Simulation summary

Q: What does PET-OMAD-S (machine-learned potential) give for HfIr3 (space group Pm-3m)?
A: The Hill-averaged shear modulus GH is 151.5 GPa, the VRH Young's modulus is 383.6 GPa, the C11 is 412.7 GPa, the C12 is 203.2 GPa, the C44 is 194.0 GPa and the maximum phonon frequency at Γ (simulation cell) is 180.9 cm^-1.

Q: What does DFT (PBEsol) give for CsMgBeBr5 (space group P1)?
A: The Hill-averaged shear modulus GH is 4.18 GPa, the VRH Young's modulus is 10.68 GPa, the Poisson's ratio (Voigt–Reuss–Hill average) is 0.277, the longitudinal sound velocity vl (polycrystalline) is 1.939 km s⁻¹ and the polycrystalline shear wave velocity is 1.078 km s⁻¹.

Q: What does PET-OMat-S (machine-learned potential) give for Hf3Ta5V4 (space group I4mm)?
A: The Hill-averaged shear modulus GH is 33.48 GPa, the VRH Young's modulus is 93.41 GPa, the maximum phonon frequency at Γ (simulation cell) is 248.4 cm^-1, the mixing energy relative to Ta2V and Hf2V in the P4/nmm structure is 39.75 meV per atom, the Poisson's ratio (Voigt–Reuss–Hill average) is 0.395 and the longitudinal sound velocity vl (polycrystalline) is 3.881 km s⁻¹.

Q: What does MACE-MPA-0 (machine-learned potential) give for CaLaPdAg (space group F-43m)?
A: The Hill-averaged shear modulus GH is 16.49 GPa, the VRH Young's modulus is 44.41 GPa, the C11 is 77.00 GPa, the C12 is 34.05 GPa, the C44 is 13.80 GPa and the Poisson's ratio (Voigt–Reuss–Hill average) is 0.347.

Q: What does PET-OMAD-S+D3(BJ) (machine-learned potential) give for ordered ZnSiPSb0.5As0.5 (space group C2)?
A: The Hill-averaged shear modulus GH is 42.37 GPa, the VRH Young's modulus is 108.0 GPa, the maximum phonon frequency at Γ (simulation cell) is 457.3 cm^-1, the mixing energy relative to ZnSiPAs and ZnSiPSb in the I212121 structure is 3.429 meV per atom, the Poisson's ratio (Voigt–Reuss–Hill average) is 0.275 and the longitudinal sound velocity vl (polycrystalline) is 5.510 km s⁻¹.

Q: What does DFT (PBEsol) give for HgCdSeTe (space group I212121)?
A: The Hill-averaged shear modulus GH is 13.99 GPa, the VRH Young's modulus is 38.11 GPa, the Poisson's ratio (Voigt–Reuss–Hill average) is 0.362, the longitudinal sound velocity vl (polycrystalline) is 3.071 km s⁻¹, the polycrystalline shear wave velocity is 1.428 km s⁻¹ and the elastic Debye temperature θD is 151.7 K.

Q: What does PET-OMat-S (machine-learned potential) give for Be3ZnSe3Te (space group Pm)?
A: The Hill-averaged shear modulus GH is 38.19 GPa, the VRH Young's modulus is 95.01 GPa, the Poisson's ratio (Voigt–Reuss–Hill average) is 0.244, the longitudinal sound velocity vl (polycrystalline) is 4.904 km s⁻¹, the polycrystalline shear wave velocity is 2.854 km s⁻¹ and the elastic Debye temperature θD is 346.0 K.

Task: estimate the r2SCAN meta-GGA result for La4Pd3PtBi4 (space group P-43m).
Answer: Hill-averaged shear modulus GH 34.73 GPa, VRH Young's modulus 90.63 GPa, C11 136.6 GPa, C12 47.84 GPa, C44 29.44 GPa and Poisson's ratio (Voigt–Reuss–Hill average) 0.305

Task: estimate the DFT (PBEsol) result for Cs4TlBr5 (space group I4).
Answer: Hill-averaged shear modulus GH 5.59 GPa, VRH Young's modulus 14.61 GPa, C11 27.90 GPa, C12 7.93 GPa and C13 4.13 GPa

Q: What does PET-OMat-S (machine-learned potential) give for HfNbMo6 (space group P4/mmm)?
A: The Hill-averaged shear modulus GH is 79.23 GPa, the VRH Young's modulus is 211.8 GPa, the C11 is 317.6 GPa, the C12 is 186.2 GPa, the C13 is 146.6 GPa and the C33 is 353.4 GPa.

Task: estimate the PET-OMat-S (machine-learned potential) result for TaTi2Ru (space group P4/mmm).
Answer: Hill-averaged shear modulus GH 67.78 GPa, VRH Young's modulus 179.5 GPa, C11 270.7 GPa, C12 136.6 GPa, C13 120.2 GPa and C33 242.1 GPa

Q: What does MACE-MPA-0 (machine-learned potential) give for YZrB4 (space group P6/mmm) (1/1 superlattice)?
A: The Hill-averaged shear modulus GH is 184.6 GPa, the VRH Young's modulus is 434.4 GPa, the C11 is 483.1 GPa, the C12 is 74.97 GPa, the C13 is 126.3 GPa and the C33 is 395.9 GPa.